{"compound": "titanium copper antimonide TiCuSb", "space_group": "No. 194", "system": "(10-10) slab, 7.8 Å slab", "method": "DFT (PBEsol)", "N(E) within ~0.2 eV of EF [states/eV per atom]": 0.863}
{"compound": "TiWN2", "space_group": "P-6m2", "system": "(11-20) surface, 8.5 Å film", "method": "DFT (PBEsol)", "N(E) within ~0.2 eV of EF [states/eV per atom]": 0.536}
{"compound": "Ca2In", "space_group": "Pnma", "system": "(010) surface, 5.3 Å film", "method": "WC", "remark": "doubtful", "N(E) within ~0.2 eV of EF [states/eV per atom]": 0.660}
{"compound": "Sn-Cu compound SnCu", "system": "thin (10-10)-oriented layer, t ≈ 7 Å, outermost Sn atoms replaced with Al", "method": "r2SCAN meta-GGA", "N(E) within ~0.2 eV of EF [states/eV per atom]": 0.418}
{"compound": "Mn-Fe-Co compound MnFeCo₂", "space_group": "No. 71", "system": "(010) slab, 8.1 Å slab", "method": "DFT (PBEsol)", "N(E) within ~0.2 eV of EF [states/eV per atom]": 1.014, "spin polarisation in the vicinity of the Fermi level [%]": -39.55, "maximum site-projected spin moment [Bohr magnetons]": 3.442}
{"compound": "titanium monoxide", "system": "thin (10-11)-oriented layer, t ≈ 7 Å, outermost O atoms replaced with N", "method": "DFT-LDA", "N(E) within ~0.2 eV of EF [states/eV per atom]": 0.545, "maximum site-projected spin moment [Bohr magnetons]": 0.000}
{"compound": "rock-salt YBi", "space_group": "Fm-3m", "system": "(110) surface, 11.0 Å film", "method": "DFT (PBEsol)", "N(E) within ~0.2 eV of EF [states/eV per atom]": 0.333}
{"compound": "Pd2GeSi", "space_group": "P21", "system": "(100) surface, 9.9 Å film", "method": "r2SCAN meta-GGA", "N(E) within ~0.2 eV of EF [states/eV per atom]": 0.329}